CaAl₂SiO₆ (P2₁/c) was studied in an estimate of Ce³⁺'s light (r2SCAN+U ΔSCF and a learned potential's force constants, scaled to measurement), where its estimated energy of Ce³⁺'s 5d-4f emission equals 3.25 eV. Within r2SCAN, the (211) face of Mg₄Rh₆PtAs₆ (Im3̄m) is found to have a work function of 4.2 eV. LiVMoO₆ (C2/m) was studied in HSE06, where its calculated band gap equals 4.1 eV. Within r2SCAN, Na₃SbO₃ (I4̄3m) is found to have a shear modulus of 33 GPa and a Young's modulus of 79 GPa.